Compound & Space group & Case & Method & Remark & Result \\
\hline
tetragonal NbNiSi2 (niobium nickel silicide) & P4/nmm & V_Si^0 (8-fold site), 32-site supercell & hybrid DFT (HSE06) & - & density of states within about 0.4 eV of the Fermi energy 0.279 states/eV per atom; spin polarization around the Fermi energy -8.44 %; largest local spin magnetic moment μ_spin 0.609 μ_B \\
Si2CGe & Cmm2 & neutral Ge vacancy (site 2 of 2), 32-atom cell, from the pure elements & DFT-PBEsol & - & defect formation energy 0.87 eV \\
orthorhombic YAgS2 (yttrium silver sulfide) & P2_12_12_1 & Zr_Y, 12.5% Zr doping & DFT-PBEsol & - & theoretical largest Eg near the Fermi energy 0.995 eV; theoretical occupied-unoccupied gap 0.000 eV \\
tetragonal intermetallic Sc2Ni9Ga & P4/mmm & - & DFT-PBEsol & - & density of states within about 0.4 eV of the Fermi energy 0.962 states/eV per atom; spin polarization around the Fermi energy -22.45 %; largest local spin magnetic moment μ_spin 0.316 μ_B \\
tetragonal ScZrTi2P2 (scandium zirconium titanium phosphide) & I4mm & (100) slab, d_slab = 7.3 Å & hybrid DFT (HSE06) & - & workfunction 3.59 eV \\
tetragonal Pd9Ni2Te (palladium nickel telluride) & P4/mmm & V_Pd^0 (site 4 of 4), 24-site supercell & DFT-PBEsol & - & average displacement of first-nearest-neighbor atoms away from the defect site -0.038 Å; maximum host-atom displacement 0.153 Å \\
rhombohedral InAl3PAs3 & R3m & (11-20) slab, d_slab = 4.1 Å & DFT (LDA) & - & theoretical minimum vertical band gap 2.097 eV \\
Mn2CoZn & P4mm & - & hybrid DFT (HSE06) & - & theoretical bandgap energy 0.00 eV \\
Ba3MgGe2 & Ibam & (010) surface, 23.0 Å film & DFT (LDA) & - & ionization potential 2.27 eV \\
Nb2Cu & P4/nmm & (100) surface, 8.1 Å film & hybrid DFT (HSE06) & - & workfunction 3.52 eV \\
orthorhombic ZnCd4S3Se2 & Immm & - & DFT (r2SCAN) & doubtful: the cell and its end members may not have kept one structure & mixing energy relative to Cd5S3Se2 and Zn5S3Se2 in the Immm structure 19.23 meV/atom \\
rhombohedral Nb3CN2 & R32 & Sb_Nb (site 1 of 2), 1 out of 24 & PET-OMat-S (machine-learned potential) & - & substitutional energy 5.55 eV \\